Relaxed structures from a DFT study of these cases:
- an O vacancy with added 2 H near the interface of SiO2 on the polar faces of GaN
- an O vacancy near the interface of SiO2 on the polar faces of GaN

They can include metastable forms and reference structures, such as a clean host or a free molecule. Learned potentials proposed many of the starting structures, and made any amorphous part.

A periodic cell (Ga79H8N75O72Si33), relaxed in HSE06:
267
Lattice="11.4786 0 0 -0.4415 11.4701 0 0.483 -0.349 25.1699" pbc="T T T"
N 2.304 8.86 0.447
N 8.459 7.215 0.512
N 4.591 11.125 0.616
N 9.38 4.195 0.708
N 3.223 5.744 0.722
N 0.119 6.492 0.725
N 5.411 8.022 0.697
N 6.247 4.891 0.752
N 10.708 9.575 0.833
N 1.889 0.472 0.856
N 10.31 1.2 0.915
N 7.194 1.935 0.908
N 1.008 3.479 0.857
N 7.717 10.363 0.857
N 4.109 2.731 0.973
Ga 4.072 9.359 1.225
Ga 8.012 5.444 1.268
Ga 1.881 7.073 1.27
Ga 10.253 7.746 1.258
Ga 7.198 8.556 1.329
Ga 1.028 10.1 1.321
Ga 6.755 0.124 1.394
Ga 3.717 0.893 1.361
Ga 8.974 2.443 1.443
Ga 2.762 4.005 1.439
Ga 11.121 4.75 1.367
Ga 4.997 6.212 1.376
Ga 0.561 1.713 1.503
Ga 5.877 3.196 1.53
Ga 9.453 10.9 1.498
N 10.246 7.782 3.246
N 4.088 9.324 3.224
N 3.674 0.896 3.337
N 11.142 4.73 3.323
N 8.055 5.503 3.258
N 4.982 6.263 3.315
N 1.895 7.053 3.252
N 7.186 8.542 3.281
N 1.018 10.076 3.282
N 6.747 0.127 3.352
N 0.578 1.684 3.422
N 8.947 2.445 3.393
N 5.864 3.198 3.442
N 2.762 3.984 3.371
N 9.413 10.852 3.42
Ga 3.212 5.777 3.948
Ga 0.115 6.529 3.903
Ga 8.502 7.267 3.937
Ga 5.41 8.055 3.922
Ga 2.344 8.822 3.93
Ga 10.738 9.546 3.946
Ga 1.907 0.383 3.965
Ga 10.283 1.176 4.025
Ga 7.186 1.906 4.012
Ga 4.079 2.686 4.003
Ga 0.995 3.481 3.996
Ga 9.37 4.247 3.964
Ga 6.311 5.004 3.98
Ga 7.631 10.32 3.972
Ga 4.54 11.085 3.962
N 1.89 0.382 5.918
N 7.168 1.916 5.947
N 0.992 3.463 5.926
N 9.365 4.246 5.914
N 6.3 5.003 5.926
N 3.224 5.763 5.893
N 0.12 6.523 5.875
N 8.499 7.277 5.9
N 5.421 8.05 5.893
N 2.345 8.828 5.891
N 10.741 9.557 5.898
N 7.63 10.323 5.926
N 4.54 11.09 5.924
N 10.28 1.163 5.971
N 4.073 2.693 5.952
Ga 8.933 2.452 6.535
Ga 11.142 4.731 6.525
Ga 1.9 7.037 6.498
Ga 10.264 7.791 6.533
Ga 9.409 10.818 6.542
Ga 6.75 0.128 6.566
Ga 3.647 0.892 6.552
Ga 0.589 1.673 6.56
Ga 5.853 3.217 6.554
Ga 2.745 3.993 6.551
Ga 8.048 5.509 6.589
Ga 4.98 6.272 6.567
Ga 7.182 8.547 6.568
Ga 4.108 9.31 6.567
Ga 1.009 10.08 6.567
N 1.922 7.038 8.425
N 6.758 0.132 8.523
N 3.638 0.895 8.503
N 0.6 1.663 8.516
N 8.914 2.448 8.462
N 5.839 3.224 8.502
N 2.713 4.002 8.49
N 11.134 4.709 8.468
N 4.986 6.268 8.53
N 10.256 7.793 8.487
N 7.191 8.552 8.533
N 4.123 9.309 8.54
N 1.008 10.086 8.541
N 9.428 10.803 8.493
N 8.026 5.504 8.552
Ga 10.262 1.167 9.005
Ga 0.151 6.513 8.989
Ga 7.157 1.941 9.127
Ga 4.045 2.722 9.056
Ga 9.366 4.216 9.121
Ga 2.329 8.791 9.124
Ga 4.54 11.124 9.12
Ga 1.9 0.389 9.215
Ga 0.97 3.454 9.178
Ga 6.258 4.98 9.238
Ga 3.212 5.764 9.161
Ga 8.504 7.278 9.193
Ga 5.454 8.022 9.203
Ga 10.743 9.537 9.2
Ga 7.667 10.335 9.164
N 10.226 1.177 10.881
N 3.982 2.752 10.941
N 0.212 6.513 10.855
N 7.116 1.947 11.077
N 9.349 4.201 11.059
N 3.228 5.753 11.082
N 2.364 8.794 11.066
N 7.734 10.364 11.112
N 4.524 11.142 11.103
N 0.89 3.423 11.199
N 8.5 7.264 11.17
N 5.474 8.05 11.222
N 10.786 9.479 11.247
N 1.92 0.4 11.265
N 6.208 4.95 11.253
Ga 4.112 9.334 11.478
Ga 8.915 2.409 11.647
Ga 11.096 4.835 11.594
Ga 6.788 0.151 11.699
Ga 3.734 1.039 11.712
Ga 0.428 1.567 11.689
Ga 5.712 3.112 11.723
Ga 1.894 6.992 11.732
Ga 10.338 7.588 11.656
Ga 9.533 10.904 11.665
Ga 2.709 3.991 11.778
Ga 8.013 5.443 11.765
Ga 7.263 8.615 11.881
Ga 1.096 10.031 11.91
Ga 4.904 6.267 11.955
O 10.623 6.037 13.047
O 10.972 0.342 13.164
O 4.88 2.054 13.208
H 1.702 6.915 13.249
H 2.716 3.928 13.308
O 8.95 1.996 13.411
O 6.175 11.272 13.435
O 8.186 5.295 13.554
O 1.642 9.859 13.633
O 7.41 8.936 13.672
O 4.762 6.417 13.777
Si 9.833 0.936 14.23
Si 9.602 5.573 14.239
Si 7.083 10.353 14.392
O 8.511 11.122 14.696
Si 4.961 2.426 14.813
H 0.563 7.892 14.839
O 6.052 3.644 14.884
Si 1.679 8.848 14.896
O 10.15 4.252 14.964
O 3.111 8.071 14.979
H 3.74 10.639 15.049
Si 3.908 6.667 15.125
O 3.508 2.902 15.336
O 2.811 5.463 15.309
O 9.609 6.819 15.271
O 10.578 1.68 15.452
O 5.439 1.205 15.741
O 0.98 3.486 15.69
O 6.161 10.255 15.729
Si 10.89 3.199 15.933
Si 2.489 4.008 15.933
O 7.367 5.836 16.039
Si 4.774 11.072 15.984
Si 6.775 4.31 16.174
O 1.526 9.667 16.297
Si 8.518 6.936 16.443
O 4.782 6.76 16.527
O 7.903 3.294 16.71
O 8.2 8.512 16.676
O 10.49 9.889 16.878
O 5.628 4.434 17.314
O 10.346 3.338 17.469
O 2.619 4.119 17.516
Si 0.493 9.634 17.523
Si 9.017 9.648 17.51
O 4.272 10.817 17.5
O 8.099 10.964 17.705
Si 5.271 5.928 17.852
O 9.117 6.454 17.865
Si 8.819 3.197 18.05
O 0.545 8.198 18.302
O 0.9 10.829 18.549
O 6.604 6.424 18.683
O 8.574 1.816 18.83
Si 2.746 4.871 18.919
O 4.064 5.819 18.914
Si 4.886 -0.174 19.033
Si 8.01 0.317 19.011
O 9.382 9.202 19.029
O 8.36 4.356 19.095
Si 8.136 5.963 19.06
O 6.424 0.281 19.187
O 1.462 5.816 19.197
O 3.99 1.156 19.29
Si 0.994 7.314 19.589
O 2.905 3.66 19.956
O 4.029 10.05 20.012
Si 1.197 -0.126 20.083
O 1.65 1.41 20.309
Si 3.131 2.105 20.294
O 2.268 8.05 20.25
O 8.601 6.623 20.449
Si 9.438 10.11 20.375
O 8.161 11.089 20.354
O 10.703 11.102 20.512
O 11.228 7.147 20.637
Si 2.875 9.378 20.944
O 1.689 10.469 21.059
Si 9.768 7.367 21.291
O 9.477 8.95 21.484
O 3.969 2.202 21.669
O 5.353 0.051 22.353
O 3.249 8.933 22.468
Si 4.831 1.488 22.812
O 9.652 6.76 22.814
O 5.731 8.965 23.425
O 4.935 4.501 23.503
O 1.14 7.648 23.523
O 9.792 2.242 23.624
O 6.036 2.255 23.584
O 8.369 4.423 23.647
O 11.061 4.607 23.553
O 2.339 5.046 23.569
O 1.12 1.182 23.748
O 6.975 6.571 23.662
O 7.789 -0.244 23.826
O 4.275 6.926 23.818
O 8.319 8.64 23.842
Si 2.305 8.702 23.786
Ga 5.603 10.705 23.791
O 9.907 10.656 23.846
Ga 0.776 5.901 23.935
Si 8.53 7.055 23.941
O 1.662 10.202 23.884
O 3.695 1.047 23.953
Ga 6.608 4.014 23.97
Ga 10.854 0.897 24.11
Si 9.797 3.778 24.054
Si 3.785 5.394 24.096
Si 5.739 7.565 24.098
Si 2.317 0.281 24.267
Si 8.444 10.171 24.26
H 1.501 3.073 25.005
H 11.135 9.348 24.988
H 7.648 1.551 25.054
H 4.673 2.397 25.129
